DFT results

Calculations on O6PSbSr (P312) with LAK yield a volume of 13 Å³ per atom.